Calculated properties

Crystal; Space group; Case; Theory; Remark; Result
Zr3NbTi2Ge4; Amm2; -1.6% (100) biaxial strain; WC; -; average DOS within approximately ±0.2 eV of the Fermi level 0.875 states/eV per atom
Cr3Nb7; C2/m; -; r2SCAN+rVV10; -; average DOS within approximately ±0.2 eV of the Fermi level 1.003 states/eV per atom
Sr3In2Ge4; C2/m; -; PET-OMAD-S (machine-learned potential); -; mean atomic volume 26 Å3/atom
CsO2Cl; Cmcm; -1.5% (100) biaxial strain; DFT (r2SCAN); -; mean atomic volume 23 Å3/atom
CsAgPdSe2; Imm2; in the CsKPdSe2 lattice; TASK; -; computed minimum direct band gap 1.164 eV
NiTi; P-3; -2% biaxial strain in the (0001) plane; hybrid DFT (HSE06); -; average DOS within approximately ±0.4 eV of the Fermi level 0.669 states/eV per atom
AgRhGeS4; Imma; -; hybrid DFT (HSE06); -; computed bandgap energy 1.6 eV
HfV2Te4; C2/m; -; DFT (PBEsol); not the ground state; mean atomic volume 24 Å3/atom
Fe2CoGe; F-43m; -; DFT (LDA); -; E_form -0.2 eV/atom
Ga2SiSe; Pmm2; -; HSEsol; -; computed bandgap energy 0.9 eV
Hf4NiPd7Zn4; P-43m; in the Hf4NiPd7Sn4 lattice; DFT (r2SCAN); -; average DOS within approximately ±0.4 eV of the Fermi level 0.571 states/eV per atom
TiZr2S5Se; Cm; -; MVS; -; "onset energy of strong light absorption (abs. coeff. 10/μm) 1.512 eV; reflectance at 589 nm 37.90 %; optical constant n at 589 nm 3.656; optical constant k at λ = 589 nm 1.368; optical constant n at 193 nm 2.046; optical constant k at λ = 193 nm 1.731"